DFT results

Q: What does DFT-PBEsol give for Bi2Au3 (space group P-3m1)?
A: The V/N is 23.6 Å3/atom.

Task: estimate the DFT-PBE result for YScAl2N4 (space group Cmmm) (at 12 GPa).
Answer: V/N 10.6 Å3/atom